DFT results

crystal  space group  system  functional  remark  highest Γ-point phonon frequency [cm⁻¹]
K2TlAsCl6  R3  +1.6% biaxial strain in the (11-20) plane, other dimensions held  HSE06  doubtful: the cells may differ in a second way, such as a distortion that only some of them made, so their differences needn't come from the stated change; without LO-TO splitting  264